First-principles data

Task: estimate the r2SCAN result for Pt on the C site (Pt_C) in Si2CN4 (Aea2, No. 41) (remark: the spin is unsure).
Answer: number of unpaired spins in charge state +1 1, number of unpaired spins in charge state 0 0.0, number of unpaired spins in charge state -1 1, number of unpaired spins in charge state -2 2, number of unpaired spins in charge state -3 1 and number of unpaired spins in charge state -4 0.0